## monoclinic CoNiAl2 (001) surface (#4), 13.7 Å thick
GGA-PBEsol results
D(E) averaged from about 0.2 eV below to about 0.2 eV above E_F: 0.691 states/eV per atom

## rhombohedral Ge3C (11-20) surface (#160), 7.3 Å thick
GGA-PBEsol results
workfunction: 4.29 eV